Calculations on the Sc3Si5/Si(110) metal-semiconductor junction, with Se segregation with r²SCAN yield an interfacial energy of 0.35 J/m². With r²SCAN, we obtain for the Pd2Ga/ZnO(000-1) metal-semiconductor junction an interfacial energy of 1.34 J/m². With r²SCAN, we obtain for the Zr3In/CdZnTe2(110) metal-semiconductor junction an interfacial energy of -0.09 J/m². With r²SCAN, we obtain for the YRh2/Ge(111) metal-semiconductor junction an interfacial energy of -0.03 J/m². With r²SCAN, we obtain for ScNiGa2 on β-Ga2O3(100) an interfacial energy of -1.86 J/m². Calculations on the TiAl/Cd2SeTe(001) metal-semiconductor junction with r²SCAN yield an interfacial energy of -0.11 J/m². With r²SCAN, we obtain for the Nb3Sn/InAs(001) metal-semiconductor junction an interfacial energy of 0.10 J/m². Calculations on RuAl on SiGe(001) with r²SCAN yield an interfacial energy of 0.43 J/m². Calculations on the Ti3Sb/Si(111) metal-semiconductor junction with r²SCAN yield an interfacial energy of -0.13 J/m². Calculations on the TiSe/GaAs(001) metal-semiconductor junction with r²SCAN yield an interfacial energy of 1.00 J/m². Calculations on the Ti3Ga/Si(111) metal-semiconductor junction with r²SCAN yield an interfacial energy of 0.34 J/m². With r²SCAN, we obtain for the TiAl/BAs(001) metal-semiconductor junction an interfacial energy of 0.94 J/m². With r²SCAN, we obtain for Mo2C on Ge(001) an interfacial energy of 1.69 J/m². With r²SCAN, we obtain for the NiAs2/β-Ga2O3(010) metal-semiconductor junction an interfacial energy of 2.01 J/m². Calculations on the NiBi2/ZnO(000-1) metal-semiconductor junction with r²SCAN yield an interfacial energy of 1.08 J/m². Calculations on the NbIr/InAs(110) metal-semiconductor junction with r²SCAN yield an interfacial energy of 1.05 J/m².